Simulation summary

At the DFT-PBEsol level, hexagonal TaNiGe (P-62m, hexagonal) shows a mean atomic volume of 13.9 Å³/atom. At the DFT-r2SCAN level, tetragonal BAl2P2As (I-4m2, tetragonal) shows a mean atomic volume of 18.1 Å³/atom.